Computed values

With r²SCAN+D3(BJ)+SOC, we obtain for CuAuAg4 (C2/m) (remark: doubtful: the cell and its end members may not have kept one structure) a mixing enthalpy with respect to Immm AuAg2 and Immm CuAg2 of 15.17 meV per atom. Calculations on LaNiO4 (P-1) (+2% uniaxial strain along [001], other dimensions held) with PBEsol+SOC yield a calculated band gap of 0.00 eV. Calculations on Nb2Co (I4/mcm) (-1.5% biaxial strain in the (110) plane) with r²SCAN+rVV10 yield a mean atomic volume of 15.1 Å³/atom. Calculations on BaCuAuF6 (C2) with DFT-HSE06 yield a net spin moment of 0.00 μB per atom. With HISS+SOC, we obtain for CaLaAgSeTe2 (Cmcm) a mean atomic volume of 29.7 Å³/atom. Calculations on delta-AuSn (P63/mmc) with DFT-r2SCAN yield a lowest q = 0 optical phonon frequency ν_opt (minus sign if imaginary) of 48.79 cm^-1. Calculations on SrO2 (Pna21) with DFT-r2SCAN yield an isotropic average of the lattice thermal conductivity tensor at room temperature of 3.639 W/(m·K) and a direction-averaged lattice contribution to the thermal conductivity at room temperature with every element isotopically pure of 3.643 W/(m·K). Calculations on CdAs2 (I4122) (-0.8% uniaxial strain along [001]) with DFT-PBEsol yield a mean atomic volume of 24.5 Å³/atom. Calculations on Nb3In (Pm-3n) (+1% biaxial strain in the (110) plane) with DFT-PBEsol yield a density of states within about 0.2 eV of the Fermi energy of 1.466 states/eV per atom, a total energy per atom referenced to zero strain of -0.644 meV per atom and a direction-averaged in-plane stress σ_ip (positive for tension) of 0.360 GPa. With DFT-r2SCAN, we obtain for Cs2Al2As2S (C2/m) (on the lattice of Cs2Al2P2S) a static dielectric constant of 9.4. Calculations on indium tantalate (InTaO4) (Cmmm) with DFT-r2SCAN yield a first-shell Ta bond distance (max.) of 2.023 angstrom. With HISS, we obtain for CdZn2Se3 (P3m1) (at 4.5 GPa) a lowest q = 0 optical phonon frequency ν_opt (minus sign if imaginary) of 35.32 cm^-1.